{"formula": "7L-WSe2 in the AbA/BcB/CaC/AbA/BcB/CaC/AbA stacking configuration", "case": "stacking listed bottom to top, anions in uppercase", "xc": "r2SCAN+rVV10", "remark": "not checked against measurements", "layer 4 contribution to the CBM (layers counted from the bottom) [%]": 10, "layer 5 contribution to the CBM (layers counted from the bottom) [%]": 3, "layer 6 contribution to the CBM (layers counted from the bottom) [%]": 1, "layer 7 contribution to the CBM (layers counted from the bottom) [%]": 0.00}